First-principles data

Calculations on YScGa2O6 (P-3m1) with SevenNet-0 (machine-learned potential) yield a Voigt–Reuss–Hill shear modulus of 70.34 GPa, a Hill Young's modulus E_H of 185.0 GPa, an elastic stiffness c11 of 244.1 GPa, an elastic stiffness c12 of 125.5 GPa, an elastic stiffness c13 of 133.0 GPa and an elastic stiffness c33 of 232.2 GPa.

Measurements on CoO (Fm-3m) find a shear modulus of 70 GPa (cubic, 293 K, polycrystal average from single-crystal data), a Young's modulus of 170 GPa, a C11 of 261.23 GPa (single crystal, 298 K), a C12 of 147 GPa (rock salt, single crystal), a C44 of 83 GPa (single crystal, 298 K) and a Poisson's ratio of 0.332 (cubic, polycrystal, 293 K, isotropic average from single-crystal data). Calculations on rock-salt CoO with PET-OMat-S (machine-learned potential) (remark: not the ground state) yield a Voigt–Reuss–Hill shear modulus of 68.99 GPa, a Hill Young's modulus E_H of 181.3 GPa, an elastic stiffness c11 of 259.2 GPa, an elastic stiffness c12 of 114.6 GPa, an elastic stiffness c44 of 66.86 GPa and a Voigt-Reuss-Hill Poisson ratio ν_VRH of 0.314.